Relaxed structures from a DFT study of Ge on Ga's site at the perfect basal screw dislocation in GaN (P63mc)

They can include metastable forms and reference structures, such as a clean host or a free molecule. Learned potentials proposed many of the starting structures, and made any amorphous part.

The defect in the dipole's cell (Ga287GeN288, charge +1), relaxed in r2SCAN:
576
Lattice="16.6421 -15.5336 1.5917 16.5744 15.5336 -1.592 0 0 12.7345" pbc="T T T"
N 23.268 7.443 -0.685
Ga 10.366 8.082 -0.626
N 12.207 7.45 -0.474
Ga 21.433 8.094 -0.514
N 21.435 10.042 -0.496
Ga 12.211 10.667 -0.487
N 21.43 4.874 -0.402
Ga 12.219 5.499 -0.416
N 17.74 7.458 -0.407
Ga 15.896 8.094 -0.398
N 15.901 10.041 -0.402
Ga 17.739 10.682 -0.396
N 15.906 4.863 -0.312
Ga 17.734 5.513 -0.316
N 17.735 12.63 -0.322
Ga 15.897 13.266 -0.298
N 12.205 2.262 -0.183
Ga 21.417 2.932 -0.234
N 17.736 2.275 -0.142
Ga 15.892 2.915 -0.146
N 15.93 -0.317 0.136
Ga 17.755 0.326 0.116
N 21.449 -0.315 0.205
Ga 12.238 0.317 0.181
N 3.86 2.275 0.208
Ga 29.743 2.912 0.192
N 17.768 -2.901 0.324
Ga 15.927 -2.269 0.3
Ga 23.261 0.341 0.298
N 25.997 2.247 0.345
N 12.244 -2.918 0.39
Ga 21.462 -2.277 0.421
N 10.429 -0.324 0.377
Ga 10.411 -2.268 0.532
N 23.298 -2.894 0.63
Ga 7.609 2.904 0.562
N 7.613 4.853 0.612
Ga 26.054 5.493 0.63
N 10.402 -5.499 0.653
Ga 23.309 -4.853 0.657
N 27.013 -5.499 0.94
Ga 6.7 -4.846 0.939
Ga 24.204 8.09 0.885
N 6.69 -2.894 0.965
Ga 24.223 2.903 1.035
N 24.22 4.851 0.984
Ga 9.443 5.489 0.965
N 9.431 7.443 0.952
Ga 27.024 -2.272 1.06
N 20.501 7.46 1.091
Ga 13.134 8.086 1.125
N 13.139 10.034 1.11
Ga 20.504 10.682 1.114
N 28.855 -2.918 1.203
Ga 4.854 -2.268 1.175
N 27.038 -0.325 1.212
N 9.393 2.248 1.244
N 13.148 4.859 1.199
Ga 20.498 5.517 1.195
N 14.977 7.452 1.193
Ga 18.66 8.099 1.179
N 18.665 10.046 1.187
Ga 14.976 10.676 1.192
Ga 6.644 0.352 1.319
N 18.665 4.872 1.276
Ga 14.98 5.503 1.267
N 14.976 12.624 1.278
Ga 18.658 13.269 1.278
N 4.837 -0.319 1.391
Ga 28.852 0.316 1.41
N 20.469 2.273 1.375
Ga 13.136 2.912 1.399
Ga 18.644 2.925 1.436
N 32.536 -0.318 1.455
Ga 1.148 0.329 1.481
N 14.973 2.27 1.461
N 14.999 -13.264 1.722
N 18.686 -0.316 1.731
Ga 14.998 0.32 1.711
Ga 20.508 0.334 1.749
Ga 18.679 -12.612 1.752
N 13.176 -0.323 1.788
N 28.812 2.261 1.775
Ga 4.794 2.927 1.84
N 18.697 -10.661 1.912
Ga 15.016 -10.031 1.92
N 15.008 -2.909 1.907
Ga 18.69 -2.27 1.909
Ga 26.991 2.909 1.939
N 13.179 -10.675 1.986
Ga 20.534 -10.022 1.999
N 15.007 -8.081 1.992
Ga 18.694 -7.44 2.008
N 18.697 -5.488 1.999
Ga 15.008 -4.859 1.994
N 20.529 -2.901 2.012
Ga 13.168 -2.272 1.955
N 24.294 -0.314 2.023
Ga 9.444 0.32 1.96
N 6.59 2.243 2.025
N 20.534 -8.072 2.096
Ga 13.168 -7.447 2.06
N 13.17 -5.499 2.075
Ga 20.537 -4.858 2.073
N 9.463 -8.091 2.234
N 9.462 -2.906 2.166
Ga 24.251 -2.263 2.232
N 26.996 4.85 2.179
Ga 6.663 5.489 2.193
Ga 24.236 -7.451 2.302
N 24.243 -5.493 2.27
Ga 9.472 -4.854 2.258
N 7.633 -5.493 2.508
Ga 26.082 -4.86 2.519
Ga 7.64 -2.254 2.546
N 23.268 7.443 2.498
N 26.072 -2.907 2.61
N 10.389 4.85 2.598
Ga 23.272 5.493 2.585
Ga 10.366 8.081 2.557
N 12.208 7.449 2.71
Ga 21.432 8.096 2.669
N 21.436 10.045 2.69
Ga 12.212 10.667 2.696
N 3.922 -2.902 2.766
Ga 29.781 -2.274 2.821
N 7.687 -0.312 2.758
Ga 26.059 0.316 2.811
N 23.195 2.237 2.751
Ga 10.378 2.907 2.834
N 21.43 4.873 2.781
Ga 12.219 5.499 2.767
N 17.739 7.458 2.778
Ga 15.897 8.093 2.786
N 15.901 10.041 2.782
Ga 17.738 10.682 2.788
Ga 21.403 2.925 2.935
N 15.906 4.864 2.872
Ga 17.737 5.511 2.863
N 17.735 12.631 2.862
Ga 15.896 13.266 2.886
N 2.077 -0.316 3.047
N 29.784 -0.324 2.987
Ga 3.901 0.341 3.032
N 12.207 2.262 3.001
N 17.728 2.273 3.049
Ga 15.892 2.915 3.039
Ga 31.61 0.322 3.065
N 17.756 -13.259 3.321
Ga 15.926 -12.618 3.33
N 15.928 -0.319 3.321
Ga 17.753 0.325 3.296
N 21.447 -0.319 3.389
Ga 12.239 0.317 3.364
N 3.86 2.275 3.392
Ga 29.746 2.912 3.376
N 15.938 -10.669 3.498
Ga 17.774 -10.025 3.509
N 17.767 -2.904 3.508
Ga 15.927 -2.27 3.483
Ga 23.256 0.343 3.468
N 26.002 2.248 3.529
N 21.463 -10.656 3.592
Ga 12.256 -10.033 3.602
N 17.771 -8.075 3.593
Ga 15.931 -7.443 3.584
N 15.932 -5.493 3.587
Ga 17.771 -4.856 3.582
N 12.245 -2.918 3.573
Ga 21.463 -2.276 3.602
N 10.43 -0.324 3.561
N 12.239 -8.084 3.659
Ga 21.465 -7.444 3.702
N 21.469 -5.488 3.681
Ga 12.243 -4.864 3.672
Ga 10.412 -2.267 3.716
Ga 7.609 2.904 3.745
Ga 10.401 -7.448 3.811
N 10.403 -5.498 3.837
Ga 23.309 -4.852 3.84
N 23.299 -2.893 3.813
N 7.613 4.853 3.795
Ga 26.056 5.495 3.811
N 23.302 -8.089 3.872
N 27.014 -5.499 4.123
Ga 6.7 -4.845 4.123
N 6.69 -2.893 4.149
Ga 9.443 5.489 4.149
N 9.431 7.443 4.135
Ga 24.204 8.09 4.066
Ga 27.024 -2.273 4.242
Ga 24.229 2.906 4.197
N 24.222 4.852 4.166
N 20.501 7.46 4.277
Ga 13.135 8.086 4.309
N 13.139 10.034 4.294
Ga 20.504 10.682 4.298
N 28.855 -2.919 4.386
Ga 4.854 -2.269 4.359
N 27.038 -0.325 4.394
N 9.393 2.248 4.427
N 13.149 4.858 4.384
Ga 14.981 5.503 4.45
Ga 20.499 5.516 4.369
N 14.977 7.452 4.378
Ga 18.66 8.098 4.362
N 18.665 10.045 4.371
Ga 14.976 10.675 4.376
Ga 6.644 0.351 4.503
N 18.666 4.871 4.461
N 14.975 12.624 4.462
Ga 18.659 13.269 4.462
N 4.837 -0.319 4.575
N 32.536 -0.318 4.64
Ga 28.852 0.315 4.593
N 14.974 2.269 4.647
N 20.469 2.272 4.58
Ga 13.136 2.911 4.584
Ga 18.644 2.923 4.617
Ga 1.148 0.329 4.665
N 15.002 -13.264 4.907
Ga 18.679 -12.612 4.936
N 18.685 -0.318 4.914
Ga 14.998 0.32 4.894
Ga 20.506 0.331 4.929
N 13.176 -0.323 4.972
N 28.813 2.261 4.959
Ga 4.794 2.927 5.024
N 18.697 -10.661 5.095
Ga 15.017 -10.031 5.104
N 15.007 -2.909 5.091
Ga 13.168 -2.273 5.138
Ga 18.69 -2.271 5.091
Ga 9.444 0.319 5.144
Ga 26.994 2.91 5.119
N 13.18 -10.675 5.169
Ga 20.534 -10.021 5.183
N 15.008 -8.081 5.176
Ga 13.169 -7.446 5.244
Ga 18.694 -7.44 5.192
N 18.697 -5.487 5.183
Ga 15.008 -4.86 5.177
N 20.53 -2.9 5.195
N 24.293 -0.313 5.209
N 6.59 2.243 5.209
N 20.534 -8.071 5.279
N 13.17 -5.499 5.259
Ga 20.538 -4.857 5.256
N 9.462 -2.906 5.349
N 9.464 -8.09 5.417
Ga 9.472 -4.854 5.442
Ga 24.251 -2.262 5.413
N 26.997 4.851 5.362
Ga 6.663 5.489 5.377
Ga 24.236 -7.45 5.485
N 24.243 -5.492 5.454
N 7.633 -5.492 5.692
Ga 26.082 -4.86 5.702
Ga 7.64 -2.255 5.73
N 23.268 7.444 5.681
Ga 10.365 8.082 5.741
N 26.072 -2.906 5.793
N 10.389 4.85 5.781
Ga 23.276 5.499 5.762
N 7.687 -0.312 5.942
N 23.198 2.235 5.94
N 12.207 7.45 5.893
Ga 21.432 8.094 5.852
N 21.435 10.042 5.875
Ga 12.211 10.667 5.88
N 3.922 -2.902 5.951
Ga 29.78 -2.274 6.005
Ga 26.058 0.312 5.991
Ga 10.377 2.907 6.017
N 21.433 4.875 5.967
Ga 12.218 5.499 5.951
Ga 17.737 5.511 6.043
N 17.74 7.457 5.962
Ga 15.897 8.093 5.969
N 15.901 10.041 5.966
Ga 17.739 10.682 5.971
N 17.735 12.63 6.046
Ga 21.419 2.934 6.106
N 15.908 4.862 6.057
Ga 15.896 13.266 6.07
N 2.077 -0.316 6.231
N 29.782 -0.324 6.171
Ga 3.901 0.341 6.215
Ga 31.609 0.321 6.249
N 12.205 2.262 6.184
N 17.738 2.271 6.239
Ga 15.892 2.913 6.224
N 17.757 -13.259 6.505
Ga 15.926 -12.619 6.514
N 15.928 -0.318 6.505
Ga 12.238 0.317 6.548
Ga 17.753 0.321 6.478
N 21.443 -0.313 6.576
N 3.86 2.275 6.576
Ga 29.745 2.912 6.562
N 15.938 -10.669 6.683
Ga 17.774 -10.025 6.693
N 17.767 -2.903 6.692
Ga 15.926 -2.271 6.667
N 10.429 -0.324 6.745
Ga 23.256 0.342 6.655
N 26.006 2.249 6.713
N 21.463 -10.656 6.776
Ga 12.258 -10.032 6.785
N 12.239 -8.084 6.843
N 17.771 -8.075 6.777
Ga 15.931 -7.443 6.768
N 15.933 -5.492 6.771
Ga 17.771 -4.856 6.766
N 12.245 -2.918 6.757
Ga 21.462 -2.277 6.785
Ga 21.466 -7.443 6.885
N 21.47 -5.487 6.864
Ga 12.244 -4.864 6.856
Ga 10.412 -2.268 6.9
Ga 7.609 2.904 6.929
Ga 10.401 -7.447 6.994
N 10.403 -5.498 7.021
Ga 23.31 -4.85 7.024
N 23.299 -2.888 6.998
N 7.613 4.854 6.979
Ga 26.065 5.498 6.993
N 23.302 -8.089 7.056
N 27.013 -5.498 7.307
Ga 6.7 -4.847 7.307
N 6.69 -2.894 7.333
Ga 24.249 2.925 7.35
N 24.224 4.857 7.348
Ga 9.443 5.489 7.332
N 9.431 7.443 7.319
Ga 24.203 8.086 7.251
Ga 27.023 -2.272 7.425
Ga 4.854 -2.268 7.542
Ga 20.491 5.511 7.544
N 20.504 7.448 7.465
Ga 13.134 8.087 7.492
Ga 18.66 8.097 7.546
N 13.139 10.035 7.477
Ga 20.504 10.684 7.481
N 28.854 -2.918 7.57
N 27.032 -0.324 7.578
N 9.393 2.248 7.611
N 13.148 4.859 7.567
N 18.667 4.868 7.647
Ga 14.979 5.504 7.633
N 14.976 7.452 7.561
N 18.666 10.043 7.554
Ga 14.976 10.676 7.559
N 14.975 12.624 7.646
Ga 18.658 13.269 7.645
Ga 6.644 0.352 7.686
N 4.838 -0.319 7.758
N 32.536 -0.318 7.823
Ga 1.148 0.329 7.848
Ga 28.849 0.315 7.777
N 14.97 2.269 7.829
N 20.494 2.287 7.812
Ga 13.133 2.912 7.766
Ga 18.626 2.926 7.81
N 15 -13.264 8.092
Ga 18.679 -12.612 8.119
N 18.686 -0.314 8.099
Ga 14.997 0.32 8.078
Ga 20.51 0.301 8.126
N 28.808 2.261 8.144
N 13.175 -0.324 8.155
Ga 4.794 2.927 8.207
N 18.698 -10.661 8.279
Ga 15.017 -10.031 8.288
N 15.007 -2.909 8.275
Ga 13.168 -2.273 8.322
Ga 18.688 -2.274 8.276
Ga 9.444 0.32 8.327
Ga 26.989 2.91 8.31
N 13.18 -10.675 8.354
Ga 20.534 -10.021 8.366
N 15.008 -8.081 8.36
Ga 13.169 -7.446 8.428
Ga 18.694 -7.44 8.376
N 13.17 -5.499 8.443
N 18.697 -5.487 8.367
Ga 15.008 -4.86 8.361
Ga 20.537 -4.859 8.439
N 20.529 -2.901 8.378
N 24.282 -0.294 8.4
N 6.59 2.243 8.393
N 20.534 -8.071 8.462
N 9.462 -2.907 8.533
N 26.995 4.85 8.548
N 9.464 -8.089 8.601
N 24.243 -5.492 8.636
Ga 9.472 -4.855 8.626
Ga 24.249 -2.256 8.598
Ga 6.663 5.489 8.56
Ga 24.236 -7.45 8.668
N 7.632 -5.497 8.877
Ga 26.08 -4.857 8.885
Ga 7.64 -2.254 8.913
N 23.261 7.427 8.866
Ga 10.365 8.083 8.924
N 26.069 -2.902 8.976
N 10.389 4.85 8.965
Ga 23.292 5.485 8.954
Ga 21.432 8.098 9.037
N 3.922 -2.902 9.134
N 7.687 -0.312 9.125
Ga 12.218 5.5 9.134
N 12.207 7.45 9.077
N 17.739 7.458 9.144
N 15.901 10.041 9.149
N 21.436 10.042 9.057
Ga 12.211 10.668 9.063
Ga 29.78 -2.273 9.189
Ga 26.054 0.317 9.177
N 23.133 2.253 9.16
Ga 10.377 2.907 9.201
N 21.427 4.807 9.158
N 15.906 4.863 9.239
Ga 17.733 5.515 9.23
Ga 15.895 8.094 9.153
Ga 17.739 10.681 9.155
N 17.735 12.63 9.229
Ge 21.403 2.917 9.306
Ga 15.896 13.266 9.253
N 2.077 -0.316 9.415
N 29.782 -0.323 9.354
Ga 3.901 0.341 9.399
Ga 31.609 0.321 9.432
N 12.205 2.262 9.368
N 17.723 2.273 9.417
Ga 15.882 2.915 9.407
N 17.757 -13.259 9.689
Ga 15.926 -12.619 9.698
N 15.928 -0.318 9.689
Ga 12.238 0.317 9.732
Ga 17.75 0.323 9.665
Ga 29.745 2.912 9.745
N 21.445 -0.329 9.762
N 3.86 2.275 9.759
N 15.938 -10.669 9.866
Ga 17.774 -10.025 9.877
N 12.245 -2.918 9.941
N 17.768 -2.9 9.878
Ga 15.925 -2.27 9.851
N 10.429 -0.325 9.928
Ga 23.255 0.316 9.87
N 25.971 2.249 9.891
N 21.463 -10.656 9.959
Ga 12.258 -10.033 9.97
N 12.239 -8.084 10.027
N 17.771 -8.075 9.961
Ga 15.931 -7.443 9.952
N 15.933 -5.491 9.955
N 21.469 -5.487 10.049
Ga 12.244 -4.864 10.04
Ga 17.771 -4.855 9.951
Ga 21.461 -2.29 9.972
Ga 21.465 -7.443 10.069
Ga 10.411 -2.268 10.083
Ga 7.609 2.904 10.113
N 23.302 -8.089 10.239
Ga 10.401 -7.447 10.18
N 10.403 -5.499 10.204
Ga 23.31 -4.853 10.207
N 23.299 -2.892 10.18
N 7.613 4.854 10.162
Ga 26.057 5.493 10.181
Ga 24.202 8.086 10.436
N 27.013 -5.498 10.49
Ga 6.701 -4.844 10.49
N 6.69 -2.893 10.516
N 24.218 4.848 10.537
Ga 9.443 5.489 10.516
N 9.431 7.443 10.502
Ga 27.022 -2.27 10.61
Ga 24.219 2.903 10.607
N 20.504 7.448 10.638
Ga 4.854 -2.268 10.726
N 14.976 7.453 10.744
Ga 13.133 8.087 10.676
Ga 18.66 8.097 10.729
N 13.139 10.035 10.66
N 18.666 10.043 10.737
Ga 14.976 10.676 10.743
Ga 20.504 10.684 10.665
N 28.853 -2.917 10.753
N 27.034 -0.321 10.761
N 9.393 2.248 10.795
N 13.148 4.859 10.75
N 18.662 4.873 10.827
Ga 14.979 5.504 10.817
Ga 20.488 5.515 10.762
N 14.975 12.625 10.829
Ga 18.658 13.27 10.829
N 4.838 -0.319 10.942
Ga 6.644 0.352 10.87
N 20.497 2.302 10.886
N 32.536 -0.318 11.006
Ga 1.148 0.329 11.032
Ga 28.85 0.316 10.96
N 14.97 2.27 11.014
Ga 13.132 2.912 10.951
Ga 18.629 2.932 10.98
N 15 -13.264 11.275
Ga 18.679 -12.612 11.303
N 13.175 -0.323 11.339
N 18.692 -0.306 11.282
Ga 14.996 0.32 11.263
Ga 20.515 0.317 11.302
N 28.804 2.262 11.323
Ga 4.794 2.927 11.391
N 13.18 -10.675 11.538
N 18.697 -10.661 11.463
Ga 15.017 -10.031 11.472
Ga 20.534 -10.021 11.55
N 15.008 -8.08 11.543
Ga 15.008 -4.859 11.545
N 15.007 -2.909 11.459
Ga 13.168 -2.273 11.506
Ga 18.69 -2.269 11.461
Ga 9.444 0.32 11.511
Ga 26.983 2.909 11.49
N 20.534 -8.071 11.646
Ga 13.169 -7.447 11.612
Ga 18.694 -7.44 11.56
N 13.17 -5.499 11.626
N 18.697 -5.487 11.551
Ga 20.537 -4.86 11.625
N 20.528 -2.902 11.565
N 24.288 -0.315 11.578
N 6.59 2.243 11.576
N 9.462 -2.907 11.717
N 26.994 4.849 11.73
Ga 6.663 5.489 11.744
N 9.461 -8.092 11.784
N 24.243 -5.492 11.821
Ga 9.472 -4.855 11.809
Ga 24.25 -2.266 11.785
Ga 24.236 -7.45 11.853
N 7.632 -5.497 12.058
Ga 26.082 -4.859 12.07
Ga 7.64 -2.254 12.097
N 10.389 4.85 12.148
Ga 23.275 5.496 12.142
N 26.072 -2.905 12.16
N 3.922 -2.901 12.317
N 7.687 -0.312 12.309
N 23.199 2.237 12.307
Ga 29.78 -2.273 12.372
Ga 26.06 0.317 12.365
Ga 10.377 2.907 12.385
N 29.783 -0.323 12.537
N 2.077 -0.315 12.598
Ga 3.901 0.341 12.583
Ga 31.609 0.322 12.615
N 17.757 -13.259 12.872
Ga 15.926 -12.618 12.881
N 15.938 -10.669 13.05
N 21.463 -10.656 13.143
Ga 17.774 -10.026 13.061
N 17.771 -8.075 13.144
Ga 15.931 -7.443 13.135
N 15.933 -5.492 13.138
Ga 17.771 -4.855 13.134
Ga 12.255 -10.033 13.153
N 12.238 -8.084 13.21
N 21.469 -5.489 13.232
Ga 12.243 -4.865 13.223
Ga 21.465 -7.444 13.253
N 23.303 -8.09 13.423
Ga 10.4 -7.448 13.363
